Simulation summary

rhombohedral In₇P₅As₂ (#160) by MACE-MPA-0 (machine-learned potential) → bulk modulus 64 GPa
orthorhombic In₂GaAs₃ (#44) by PET-MAD-S 1.6 (machine-learned potential) → bulk modulus 57 GPa
trigonal In₂PAs (#156) by PET-OMat-S+D3(BJ) (machine-learned potential) → bulk modulus 58 GPa
rock-salt HfN (Fm-3m), on the lattice of ScN by DFT-LDA → bulk modulus 337 GPa [experiment: unstrained HfN (rock salt, Fm-3m): bulk modulus 306 GPa (from single-crystal elastic constants)]